Crystal	System	Theory	Zero-point energy correction to the activation energy from the adsorbed state [eV]	Difference in zero-point energy between the transition state and the separated reactants [eV]	ZPE shift of the initial-state adsorption energy (before reaction) [eV]	ΔE_ZPE of the overall reaction, from separated reactants to separated products [eV]
H-terminated Si(100)-(2×1) with one H per dimer atom	reaction Si-H* + HfI4 → Si-HfI3* + HI (ligand exchange on a hydrogen-ended surface), 1.18 nm² cell	r2SCAN+rVV10	-0.08	-0.08	0.00	-0.07